| crystal | functional | remark | result |
|---|---|---|---|
| gas-phase reaction NiCl2 → NiCl + Cl | a collision-limit estimate on CCSD(T)//PBE0-D3(BJ) | not checked against measurements; the program warned about an electronic state; a large T1 diagnostic | upper limit of log10 k∞ (k∞ in s⁻¹) at 200 °C -26.2; upper limit of log10 k∞ (k∞ in s⁻¹) at 300 °C -18.7; upper limit of log10 k∞ (k∞ in s⁻¹) at 400 °C -13.5 |
| gas-phase reaction SnCpMe3 → SnMe3 + Cp | a collision-limit estimate on PBE0-D3(BJ) | not checked against measurements | upper limit of log10 k∞ (k∞ in s⁻¹) at 300 °C -2.0; upper limit of log10 k∞ (k∞ in s⁻¹) at 400 °C 1.2 |
| gas-phase reaction HfCpCl3 → HfCl3 + Cp | a collision-limit estimate on r2SCAN-D4//PBE0-D3(BJ) | not checked against measurements | upper limit of log10 k∞ (k∞ in s⁻¹) at 200 °C -25.7; upper limit of log10 k∞ (k∞ in s⁻¹) at 300 °C -17.9; upper limit of log10 k∞ (k∞ in s⁻¹) at 400 °C -12.4 |
| gas-phase reaction Ti(NMe2)(OMe)3 → Ti(OMe)3 + NMe2 | a collision-limit estimate on r2SCAN-D4//PBE0-D3(BJ) | not checked against measurements | upper limit of log10 k∞ (k∞ in s⁻¹) at 200 °C -12.3; upper limit of log10 k∞ (k∞ in s⁻¹) at 300 °C -6.7; upper limit of log10 k∞ (k∞ in s⁻¹) at 400 °C -2.7 |
| gas-phase reaction [In(OMe)]2 → 2 In(OMe) | a collision-limit estimate on PBE0-D3(BJ) | not checked against measurements | upper limit of log10 k∞ (k∞ in s⁻¹) at 200 °C 2.0 |
| the gas-phase reaction [Y(SiH3)3]2 → 2 Y(SiH3)3 | a collision-limit estimate on PBE0-D3(BJ) | not checked against measurements | upper limit of log10 k∞ (k∞ in s⁻¹) at 200 °C -18.3; upper limit of log10 k∞ (k∞ in s⁻¹) at 300 °C -11.2; upper limit of log10 k∞ (k∞ in s⁻¹) at 400 °C -6.3 |
| the gas-phase reaction Sn(OAc)2 → Sn(OAc) + OAc | a collision-limit estimate on r2SCAN-D4//PBE0-D3(BJ) | not checked against measurements | upper limit of log10 k∞ (k∞ in s⁻¹) at 200 °C -22.6; upper limit of log10 k∞ (k∞ in s⁻¹) at 300 °C -15.3; upper limit of log10 k∞ (k∞ in s⁻¹) at 400 °C -10.2 |
| gas-phase reaction TaCl5(NH3) → TaCl5 + NH3 | a collision-limit estimate on PBE0-D3(BJ) | not checked against measurements | upper limit of log10 k∞ (k∞ in s⁻¹) at 200 °C 4.8; upper limit of log10 k∞ (k∞ in s⁻¹) at 300 °C 7.0; upper limit of log10 k∞ (k∞ in s⁻¹) at 400 °C 8.4 |
| gas-phase reaction Ru(allyl)2(CO)2 → Ru(allyl)(CO)2 + allyl | a collision-limit estimate on CCSD(T)//PBE0-D3(BJ) | not checked against measurements; the program warned about an electronic state | upper limit of log10 k∞ (k∞ in s⁻¹) at 400 °C 0.3 |
| gas-phase reaction ZrCl3(O2CH) → ZrCl3 + O2CH | a collision-limit estimate on CCSD(T)//PBE0-D3(BJ) | not checked against measurements; a large T1 diagnostic; the program warned about an electronic state | upper limit of log10 k∞ (k∞ in s⁻¹) at 200 °C -38.2; upper limit of log10 k∞ (k∞ in s⁻¹) at 300 °C -28.3; upper limit of log10 k∞ (k∞ in s⁻¹) at 400 °C -21.3 |